First-principles data

scheelite-type yttrium orthovanadate, uniaxial [001] strain of -1.5%
functional: DFT (PBEsol)
strain energy: 1.476 meV per atom
uniaxial normal stress (compression negative): -2.585 GPa

intermetallic Co3Cu [P-6m2], -1.6% isotropic strain within the (0001) plane
functional: PET-OMat-S (machine-learned potential)
strain energy: 7.208 meV per atom
average in-plane stress (tensile positive): -6.670 GPa

TiVN2 [C2/m], +0.75% uniaxial strain along [001]
functional: GFN1-xTB (tight binding)
strain energy: 0.214 meV per atom
uniaxial normal stress (compression negative): 1.270 GPa

nickel cadmium fluoride (NiCdF6) [R-3], +2% strain along [0001], no Poisson relaxation
functional: DFT (PBEsol)
strain energy: 0.459 meV per atom
uniaxial normal stress (compression negative): 1.483 GPa

CaRhFeAsP [Imm2], +0.75% shear strain between [010] and [001]
functional: PET-OMat-S (machine-learned potential)
strain energy: 0.122 meV per atom
σ_shear: 0.310 GPa

intermetallic Ti3Mo4 [I4/mmm], +1.6% isotropic strain within the (001) plane
functional: PET-MAD-S 1.6 (machine-learned potential)
strain energy: 6.121 meV per atom
average in-plane stress (tensile positive): 3.689 GPa

BaGa2B2O7 [Cmcm], -4.5% biaxial strain parallel to (001), zero out-of-plane strain
functional: r2SCAN meta-GGA
strain energy: 46.72 meV per atom
average in-plane stress (tensile positive): -14.26 GPa

Mg7S2Se2Te3 [R3m], -2.25% isotropic strain within the (11-20) plane
functional: r2SCAN meta-GGA
strain energy: 6.932 meV per atom
average in-plane stress (tensile positive): -1.716 GPa